First-principles data

When Zn substituting for Al at the Σ3 (112)[1-10] symmetric tilt grain boundary in CsCl-type NiAl (substituting on the most compressed Al site, one solute atom per 0.80 nm²) is calculated with r2SCAN meta-GGA (remark: not checked against measurements), the impurity segregation energy with respect to a substitutional lattice site in bulk NiAl (negative if bound) is 0.01 eV.